First-principles data

HfTi$_{2}$SiO$_{8}$ (#3), neutral titanium vacancy (V$_\text{Ti}$) (site 1 of 2), calculated in a cell of 24 atoms by DD-r²SCANH -> calculated gap between filled and empty levels 1.840 eV, net spin moment of the cell 4 μB, largest spin moment on one atom 0.737 μB
Sn3Si5 (Pm), neutral Si vacancy (site 2 of 5), 32-atom cell by HSE06 -> calculated gap between filled and empty levels 0.000 eV
LaBiO$_{3}$ (#14), neutral bismuth vacancy (V$_\text{Bi}$), calculated in a cell of 40 atoms by DD-PBE0 -> calculated gap between filled and empty levels 1.481 eV, net spin moment of the cell 1 μB, largest spin moment on one atom 0.223 μB
In$_{3}$Al$_{3}$N$_{4}$P$_{2}$ (#1), sulfur-on-phosphorus substitution (S$_\text{P}$) (next to 4 Al), 1 of 4 replaced by PBEsol -> calculated gap between filled and empty levels 0.000 eV
RuFeP$_{4}$ (#10), neutral ruthenium vacancy (V$_\text{Ru}$), calculated in a cell of 24 atoms by HSE06 -> calculated gap between filled and empty levels 0.000 eV
In$_{2}$BiSbTe$_{4}$ (#10), neutral indium on the bismuth site (In$_\text{Bi}$), calculated in a cell of 32 atoms by LDA -> calculated gap between filled and empty levels 0.000 eV
ScNiAlO4 (Imma), neutral O vacancy (2-fold site), 28-atom cell by PBEsol (remark: not the ground state) -> calculated gap between filled and empty levels 0.000 eV
SrMn$_{2}$Sb$_{2}$ (#164), silicon-on-antimony substitution (Si$_\text{Sb}$), 1 of 12 replaced by GAM -> calculated gap between filled and empty levels 0.000 eV
cubic TlMnCl$_{3}$, iron-on-manganese substitution (Fe$_\text{Mn}$), 1 of 6 replaced by HSE06 -> calculated gap between filled and empty levels 3.849 eV, net spin moment of the cell 1 μB, largest spin moment on one atom 4.552 μB
zinc-blende InSb (F-43m), Pd substituting for In, 1 in 16 by LDA -> calculated gap between filled and empty levels 0.000 eV
Sn2S3Te, neutral Sn vacancy (next to 5 S and 1 Te) in a sheet, 36-atom cell by HSE06 -> calculated gap between filled and empty levels 0.872 eV
Al$_{4}$As$_{3}$Sb (#24), neutral interstitial hydrogen (H$_\text{i}$), calculated in a cell of 32 atoms by PBEsol -> calculated gap between filled and empty levels 0.000 eV
Mo$_{2}$CrS$_{2}$Se$_{4}$ (#156) by rVV10 (remark: not the ground state; doubtful) -> calculated gap between filled and empty levels 0.000 eV
SnGe5Si2 (I-4), In substituting for Sn, 12.5% In by HSE06 -> calculated gap between filled and empty levels 0.000 eV
Cu$_{4}$Ga$_{3}$AlO$_{8}$ (#10), lead-on-copper substitution (Pb$_\text{Cu}$) (site 1 of 2), 1 of 8 replaced by HSE06 -> calculated gap between filled and empty levels 0.000 eV
Cu3AsS4 (Pmn21), Se substituting for As, 1 in 4 by HSE06 -> calculated gap between filled and empty levels 0.000 eV